Calculated properties

Q: What does RPBE on rescaled rev-vdW-DF2 geometries give for outward N diffusion at Pt(111) (initial state: most stable site 2.15–4.3 Å deep, final state: most stable subsurface site down to 2.15 Å, moving atom: the most weakly adsorbed of 5 N per cell (10.6 nm⁻²), others remain adsorbed) (remark: not checked against measurements)?
A: The overall classical barrier height (ZPE excluded) is 1.72 eV.

Q: What does rev-vdW-DF2 give for inward migration of H at the PtSi(011) surface with Si termination (cell convention b < a < c, the least tightly bound atom in a 10.1 H/nm² overlayer (8 per cell), the others kept adsorbed, most stable site with d ≤ 2.37 Å → most stable site with 2.37 Å ≤ d ≤ 4.73 Å, d the depth) (remark: not checked against measurements)?
A: The overall classical barrier height (ZPE excluded) is 0.38 eV, the barrier zero-point correction ΔZPE is 0.02 eV and the frequency prefactor evaluated at 300 °C is 6.9e+12 s⁻¹.